Computed values

Calculations on the initial uptake of tricarbonyl(trimethylenemethane)ruthenium after the inhibitor trimethoxy(propyl)silane (100 Pa; a full layer wherever it stays) on amorphous Si3N4 surface with 4.3 NH2 and 4.3 NH groups per nm², as against an amorphous SiO2 surface with 4.1 OH groups per nm² (precursor at 10 Pa) with transition-state theory on ωB97M-V//r²SCAN+rVV10 (no better than guessing on published processes) (remark: r2SCAN+rVV10 missed its lab check on sticking probabilities; first steps on ideal surfaces, not a film's selectivity; one patch of a glass that a learned potential made; the limits are for a further step that takes 1 s or no time; the reference surface relaxed to a lower form; the slab has a lower form; this approach missed its lab check on selectivity) yield a lower-bound estimate of the decadic logarithm of the uptake-rate ratio of Si3N4 to SiO2 at 150 °C of -6.0, a lower-bound estimate of the decadic logarithm of the uptake-rate ratio of Si3N4 to SiO2 at 250 °C of -5.3, a lower-bound estimate of the decadic logarithm of the uptake-rate ratio of Si3N4 to SiO2 at 350 °C of -5.0, an upper end of the estimated range of log10 of the Si3N4-to-SiO2 uptake rate ratio at 150 °C of -4.7, an upper end of the estimated range of log10 of the Si3N4-to-SiO2 uptake rate ratio at 250 °C of -2.6 and an upper end of the estimated range of log10 of the Si3N4-to-SiO2 uptake rate ratio at 350 °C of 0.0.